rhombohedral TiNbCSi [R3m] by r²SCAN => near-Fermi-level density of states (DOS, window half-width ≈ 0.2 eV) 0.571 states/eV per atom, average electron speed at the Fermi level 4.438 10⁵ m/s
LiCd3 [Pm-3m] by PBEsol => near-Fermi-level density of states (DOS, window half-width ≈ 0.2 eV) 0.337 states/eV per atom, average electron speed at the Fermi level 11.88 10⁵ m/s, VRH shear modulus G 16.80 GPa, isotropic Young's modulus in the Voigt–Reuss–Hill (VRH) scheme 45.25 GPa, elastic constant C11 62.06 GPa, elastic constant C12 42.69 GPa
trigonal Cu2ZrBi2 [P-3m1] by LDA => near-Fermi-level density of states (DOS, window half-width ≈ 0.2 eV) 0.407 states/eV per atom
orthorhombic zirconium disilicide [Cmcm], +3.6% biaxial strain parallel to (001), zero out-of-plane strain by PBE => near-Fermi-level density of states (DOS, window half-width ≈ 0.2 eV) 0.287 states/eV per atom, energy difference ΔE with respect to the unstrained lattice 36.15 meV/atom, average of the two in-plane principal stresses (tension taken as positive) 8.734 GPa
orthorhombic Nb4CN3 [Cmmm] by LDA (VWN) => near-Fermi-level density of states (DOS, window half-width ≈ 0.2 eV) 0.415 states/eV per atom
orthorhombic ordered Ta0.5Nb0.5As0.5P0.5 [Imm2] by LAK (remark: doubtful: the k-mesh, or the interpolation on it, may be too coarse) => near-Fermi-level density of states (DOS, window half-width ≈ 0.2 eV) 0.143 states/eV per atom
orthorhombic CSi5 [Imm2] by PBEsol => near-Fermi-level density of states (DOS, window half-width ≈ 0.2 eV) 0.076 states/eV per atom
cubic NiFe [Pm-3m] by r²SCAN => near-Fermi-level density of states (DOS, window half-width ≈ 0.2 eV) 1.317 states/eV per atom, average electron speed at the Fermi level 3.134 10⁵ m/s, spin polarization P close to the Fermi level -78.92 %, maximum local spin moment 3.098 μB [experimental value: Fe0.5Ni0.5 (alloy, Fm-3m): ordered moment = 2.6 μB (for Fe, neutron diffraction and magnetometry)]
orthorhombic RbInSe [Cmcm], keeping the RbAuSe lattice by PBE (remark: doubtful) => near-Fermi-level density of states (DOS, window half-width ≈ 0.2 eV) 0.312 states/eV per atom
Ti4C3N [Pm-3m], +1.6% biaxial strain in the (001) plane, other dimensions held by PBE => near-Fermi-level density of states (DOS, window half-width ≈ 0.2 eV) 0.228 states/eV per atom
orthorhombic ordered Zr0.5Ti0.5WSi2 [Pmm2] by r²SCAN => near-Fermi-level density of states (DOS, window half-width ≈ 0.2 eV) 0.415 states/eV per atom
orthorhombic ordered Sn0.1Ge0.9 [Imm2], at p = 2 GPa by GFN1-xTB (tight binding) => near-Fermi-level density of states (DOS, window half-width ≈ 0.2 eV) 0.033 states/eV per atom
V [Im-3m], at 5 GPa by PBE => near-Fermi-level density of states (DOS, window half-width ≈ 0.2 eV) 1.737 states/eV per atom, average electron speed at the Fermi level 4.029 10⁵ m/s
orthorhombic Co2Ni3Al5 [Cmmm] by PBEsol => near-Fermi-level density of states (DOS, window half-width ≈ 0.2 eV) 0.466 states/eV per atom
trigonal HfTa3C2N2 [P3m1], -2.4% strain applied along the [0001] axis by PBE => near-Fermi-level density of states (DOS, window half-width ≈ 0.2 eV) 0.399 states/eV per atom, energy difference ΔE with respect to the unstrained lattice 10.62 meV/atom, uniaxial normal stress (compression negative) -12.71 GPa
HfVSe2Te2, 2D form by LDA => near-Fermi-level density of states (DOS, window half-width ≈ 0.2 eV) 0.609 states/eV per atom, spin polarization P close to the Fermi level 74.53 %, maximum local spin moment 1.310 μB
trigonal NiAu2In3 [P3m1] by PW91 => near-Fermi-level density of states (DOS, window half-width ≈ 0.2 eV) 0.367 states/eV per atom
orthorhombic TiWO5 [Amm2] by PW91 => near-Fermi-level density of states (DOS, window half-width ≈ 0.2 eV) 0.077 states/eV per atom
trigonal TiVCN [P3m1], keeping the TiNbCN lattice by PBE => near-Fermi-level density of states (DOS, window half-width ≈ 0.2 eV) 0.713 states/eV per atom, average electron speed at the Fermi level 2.152 10⁵ m/s, spin polarization P close to the Fermi level 17.21 %, maximum local spin moment 0.597 μB
rhombohedral Ge2SiC2 [R3m] by LDA => near-Fermi-level density of states (DOS, window half-width ≈ 0.2 eV) 0.238 states/eV per atom
NbReS4 [P-6m2] by PBE => near-Fermi-level density of states (DOS, window half-width ≈ 0.2 eV) 0.755 states/eV per atom
tetragonal TaNiAl2 [I4/mmm], at p = 4.5 GPa by LDA (VWN) => near-Fermi-level density of states (DOS, window half-width ≈ 0.2 eV) 0.772 states/eV per atom, average electron speed at the Fermi level 2.787 10⁵ m/s
monoclinic CoPt2NiAl4 [Pm] by LDA => near-Fermi-level density of states (DOS, window half-width ≈ 0.2 eV) 0.292 states/eV per atom
monoclinic Si2GeC [Cm], uniaxial [010] strain of +2%, laterally clamped by PBE => near-Fermi-level density of states (DOS, window half-width ≈ 0.2 eV) 0.151 states/eV per atom
orthorhombic LiIrAu [Imma], -3.6% strain applied along the [100] axis by BLYP => near-Fermi-level density of states (DOS, window half-width ≈ 0.2 eV) 0.346 states/eV per atom
orthorhombic Ga4NSb3 [Amm2] by PBE => near-Fermi-level density of states (DOS, window half-width ≈ 0.2 eV) 0.272 states/eV per atom
TaRu [P4/mmm] by PBEsol => near-Fermi-level density of states (DOS, window half-width ≈ 0.2 eV) 0.985 states/eV per atom, average electron speed at the Fermi level 4.977 10⁵ m/s
rhombohedral CuPTe2 [R3m], at p = 4 GPa by WC (remark: doubtful: it relaxed to a cell whose proportions differ from the given one's by over 8%) => near-Fermi-level density of states (DOS, window half-width ≈ 0.2 eV) 0.492 states/eV per atom, average electron speed at the Fermi level 7.699 10⁵ m/s
tetragonal Mg4P2Se [P4/mmm] by PBEsol => near-Fermi-level density of states (DOS, window half-width ≈ 0.2 eV) 0.433 states/eV per atom
PbHgSSe [P4/mmm] by LDA => near-Fermi-level density of states (DOS, window half-width ≈ 0.2 eV) 0.271 states/eV per atom, average electron speed at the Fermi level 6.568 10⁵ m/s
cubic iron [Fm-3m] by PBEsol (remark: doubtful) => near-Fermi-level density of states (DOS, window half-width ≈ 0.2 eV) 1.629 states/eV per atom, average electron speed at the Fermi level 3.750 10⁵ m/s
orthorhombic HfZrNbN3 [Imm2], keeping the HfTiNbN3 lattice by r²SCAN => near-Fermi-level density of states (DOS, window half-width ≈ 0.2 eV) 0.293 states/eV per atom